DFT results

ωB97X-D3(BJ) run on gaseous IrCp(vtms)(CO)⁺, doublet, cation of: carbonyl(cyclopentadienyl)(vinyltrimethylsilane)iridium finished: Hirshfeld spin population on the vinyltrimethylsilane ligand = 0.18, Hirshfeld spin on the bound CO = 0.08